Compound, Space group, Functional, Result
MgCoP, "Pnma, #62", r2SCAN meta-GGA, magnetic moment 0.00 μB per atom
ZnGa2SnN4, "Pmn21, #31", r2SCAN+rVV10, bulk modulus 177 GPa